Calculations on V_O–N complex near the a-Al2O3/a-InGaZn4O7 interface (0.4 Å deep in a-Al2O3, measured from interface 2) with HISS (remark: one site in one model; a nearby site is lower; a lower state of another sort isn't counted; includes a wider rearrangement of the stack; an unsure charge correction; a lower structure may be missing; not checked against measurements) yield a N binding energy with EF at the valence band edge of a-InGaZn4O7 (free-atom reference, positive = bound) of -0.16 eV, a binding energy of N relative to a free N atom (positive if bound), Fermi level at midgap of amorphous InGaZn4O7 of 1.54 eV and an energy gain on capture of a free N atom (positive if bound), Fermi level at the a-InGaZn4O7 conduction band minimum of 5.94 eV. Calculations on CH3CHC(O)CHC(ads) on Ru(0001) with r²SCAN+rVV10//rev-vdW-DF2 (remark: the same calculation in rev-vdW-DF2 missed its lab check) yield an E_form (ref. CH4(g), H2O(g), H2(g)) of 4.26 eV. With PBE0-D3(BJ)//ωB97X-D3(BJ), we obtain for the gas-phase dissociative electron attachment e⁻ + Fe(CO)4(PH3) → Fe(CO)3(PH3)⁻ + CO (remark: not checked against measurements) a thermochemical threshold Eth(0 K) of -0.03 eV. Calculations on Cr on Si's site in 4H-SiC (P63mc) (4H polytype, charge -2, spin 2, on the quasi-cubic site of Si, about C3v symmetry, nucleus: Si with 4 C at 1.83 to 1.92 Å, 3.09 Å from the atom with the most spin, mean of 3 alike) with r²SCAN on HSE06 geometries yield a Voronoi atomic spin population ρ of 0.034 electrons. Calculations on the gas-phase reaction TiF3(OH) → TiF3 + OH with r²SCAN-D4//PBE0-D3(BJ) (remark: not checked against measurements) yield an enthalpy of bond dissociation at 298 K of 463.9 kJ/mol. Calculations on the reaction O-Mo(NtBu)2(NMe2)* + NH3 → O-Mo(NtBu)2(NH2)* + HNMe2 (co-reactant's ligand exchange; following O-H* + Mo(NtBu)2(NMe2)2 → O-Mo(NtBu)2(NMe2)* + HNMe2; the grafted Mo is bonded to one O of the surface) on α-cristobalite SiO2(101) with 4.9 single silanols per nm² (1.63 nm² cell) with r²SCAN+rVV10 yield a Bader charge of the reacting Mo atom at the transition state of 2.35 e and a Bader charge of the reacting H atom at the transition state of 0.51 e. Calculations on the gas-phase abstraction Ru(PhEt)(chd) + OH → Ru(cyclo[C(CH2CH2)CHCHCHCHCH])(chd) + H2O (PhEt: ethylbenzene, chd: 1,3-cyclohexadiene) with PBE0-D3(BJ)//ωB97X-D3(BJ) (remark: the same calculation in ωB97M-V missed its lab check on activation energies) yield an enthalpic barrier at 298 K from infinitely separated reactants along the doublet reaction path of -20.9 kJ/mol. Calculations on aniline adsorbed on bare amorphous Al2O3 substrate (supercell area of 1.11 nm²) with r²SCAN+rVV10 (remark: one patch of a glass that a learned potential made) yield a minimum interatomic distance between N of the adsorbed molecule and Al of the substrate surface of 2.03 Å, a maximum adsorption-induced N–C bond stretching in the molecule of 4 % and a Bader charge of the adsorbate of 0.03 e. With r²SCAN+rVV10, we obtain for the reaction OH(surface) + 1/2 F2(g) → F(surface) + 1/2 O2(g) + 1/2 H2(g) on hydroxylated bixbyite In2O3(111), with 3.4 bridging OH per nm², after replacing 2.3 OH per nm² by F (1.78 nm² cell) (remark: not checked against measurements) a mean energy change of the reaction on going from zero to this coverage of -0.69 eV. Calculations on sodium diffusion via vacancies in cubic Co1 Si2 (Fm-3m) (substitutional on the Si site, paired with a Si vacancy, chemical potentials limited by the elemental phases or spontaneous vacancy formation, competing compounds neglected) with optB86b-vdW on r²SCAN geometries (remark: the same calculation in r2SCAN missed its lab check; diffusion in real samples may be far faster) yield an activation energy of diffusion with equilibrium vacancies, Co-rich of 2.28 eV and an activation energy of diffusion with equilibrium vacancies, Si-rich of 2.95 eV. With DFT-PBEsol, we obtain for ZrTi2O (Cmmm) (axes c < a < b) an a-axis lattice constant of 4.609 Å, a cell parameter along the b axis of 8.334 Å and a cell length c of 3.002 Å. With DFT (r2SCAN), we obtain for an O atom (bonded to 1 In, 1 Ga and 1 Zn; 3.98 Å from the defect) at interstitial H (charge +1; as a hydroxyl; nearest metals Ga at 2.5 Å, Zn at 2.5 Å, Zn at 2.5 Å, Zn at 2.6 Å and Ga at 3.0 Å) in InGaZnO4 in the amorphous phase (remark: not checked against measurements; a learned potential made the glass; without the cell's charged background, about 0.2 eV higher per unit of positive charge; with the core hole its sign may differ) a ΔEB(O 1s, initial state) with respect to the pristine-film O average of 0.14 eV and a ΔEB(O 1s, initial state) with respect to the same site in the defect-free cell of 0.13 eV. Calculations on Ti on Hf's site next to interstitial F in monoclinic HfO2 (P21/c) (in its lowest form at each charge) with DFT (r2SCAN) (remark: not checked against measurements) yield an algebraically smallest eigenvalue of Pij, the elastic dipole tensor, in the -1 charge state with EF at the valence-band edge (positive if the crystal expands) of -5.7 eV, a median eigenvalue of Pij for q = -1 and EF = Ev (positive = lattice expansion) of -2.6 eV and a maximum principal elastic dipole, charge -1, EF − E_VBM = 0 (positive for expansion) of 1.2 eV. Calculations on the surface reaction SiHF_ads → SiH_ads + F_ads on single-crystal Mo(321) with r²SCAN+rVV10//rev-vdW-DF2 (remark: the same calculation in rev-vdW-DF2 missed its lab check) yield an energy barrier for the surface reaction from the adsorbed initial state of 0.49 eV. Calculations on a perovskite SrHfO3 supercell of 8 formula units with 1 Hf replaced by Y and 1 H added interstitially (0 K clamped monodomain response, lowest-energy atomic arrangement found, zero-stress geometry in P1, axes apc ≤ bpc ≤ cpc) with DFT-PBEsol (remark: not checked against measurements; the cell is polar, so this may be a frozen ferroelectric's response) yield a large-signal permittivity along c over ±1 MV/cm of 33.4, an electric polarisation induced by a 1 MV/cm field in the less polarisable sense of the c axis of 2.78 μC cm⁻², a stored energy density at 1 MV/cm along c (stiffer field polarity) of 1.38 J/cm³, an induced polarization at 1 MV/cm in the softer direction along the c axis of 2.96 μC cm⁻² and a stored energy density at 1 MV/cm along c (softer field polarity) of 1.50 J/cm³. With LC-ωPBE-D3(BJ)/SMD//B3LYP-D4, we obtain for the aqueous reaction H2O2 + Sn(OH)2(CH3)(OSn(OH)3) → Sn(OH)3(OOH) + Sn(OH)3(CH3) (undissociated molecules at 1 mol/L in pure water, no explicit solvent) (remark: checked against only a few measurements) a ΔrG(25 °C) of 16.1 kJ/mol.